Formula & Space group & Theory & Remark & Result \\
\hline
Ba6Si & R-3 & DFT (r2SCAN) & the magnetic order is undecided & largest atomic moment 0.20 μB; magnetisation 0.05 T; size of the spin polarisation at Fermi level 67 % \\
CuHgF7 & P-1 & DFT (r2SCAN) & - & largest atomic moment 1.09 μB; magnetisation 0.00 T; lead of parallel spins over the best other order -121 meV per magnetic atom \\
Na3Nb2Se6 & P-31m & r²SCAN+rVV10 & - & largest atomic moment 0.40 μB; magnetisation 0.04 T; size of the spin polarisation at Fermi level 100 %; lead of parallel spins over the best other order 8 meV per magnetic atom \\
Ti7V6N12 & R-3 & DFT (r2SCAN) & - & largest atomic moment 1.22 μB; magnetisation 0.00 T; size of the spin polarisation at Fermi level 5 %; lead of parallel spins over the best other order -23 meV per magnetic atom \\
Y2MgCrC2N2 & P6_3/mmc & DFT (PBEsol) & - & largest atomic moment 0.97 μB; magnetisation 0.00 T; size of the spin polarisation at Fermi level 0.00 %; lead of parallel spins over the best other order -59 meV per magnetic atom \\
FeGaPo2 & P2/c & DFT (r2SCAN) & - & largest atomic moment 3.23 μB; magnetisation 0.00 T; lead of parallel spins over the best other order -138.7 meV per magnetic atom \\
Mn3Zn2Ge5 & Amm2 & DFT (r2SCAN) & - & largest atomic moment 3.86 μB; magnetisation 0.00 T; size of the spin polarisation at Fermi level 2 %; lead of parallel spins over the best other order -70 meV per magnetic atom \\
MgVBe2 & P3m1 & DFT (r2SCAN) & - & largest atomic moment 2.35 μB; magnetisation 0.26 T; size of the spin polarisation at Fermi level 43 % \\
Co2Te3 & R-3 & DFT (PBEsol) & - & largest atomic moment 0.48 μB; magnetisation 0.05 T; size of the spin polarisation at Fermi level 34 %; lead of parallel spins over the best other order 5 meV per magnetic atom \\
Ce3EuErN5 & Cm & DFT (r2SCAN) & 4f moments left out & largest atomic moment 6.43 μB; size of the spin polarisation at Fermi level 78 %; lead of parallel spins over the best other order 7 meV per magnetic atom \\
Mn3Ni24Ge5 & R-3m & DFT (r2SCAN) & the magnetic order is undecided & largest atomic moment 3.56 μB; magnetisation 0.63 T; size of the spin polarisation at Fermi level 35 %; lead of parallel spins over the best other order 1 meV per magnetic atom \\
BaPbCr2O5 & P2_1 & r²SCAN+U & - & largest atomic moment 2.41 μB; magnetisation 0.00 T; lead of parallel spins over the best other order -25 meV per magnetic atom \\
BaLa3O3 & C2 & DFT (r2SCAN) & - & largest atomic moment 0.31 μB; magnetisation 0.00 T; size of the spin polarisation at Fermi level 4 %; lead of parallel spins over the best other order -6 meV per magnetic atom \\
V2Au3P3 & C2/m & r²SCAN+rVV10 & the magnetic order is undecided & largest atomic moment 1.10 μB; magnetisation 0.02 T; size of the spin polarisation at Fermi level 8 %; lead of parallel spins over the best other order 0.0 meV per magnetic atom \\
Ti3CrC & C2 & DFT (r2SCAN) & - & largest atomic moment 2.56 μB; magnetisation 0.00 T; size of the spin polarisation at Fermi level 0.00 % \\
Hf2VAu & P4/nmm & DFT (r2SCAN) & - & largest atomic moment 1.49 μB; magnetisation 0.00 T; size of the spin polarisation at Fermi level 0.00 %; lead of parallel spins over the best other order -28 meV per magnetic atom \\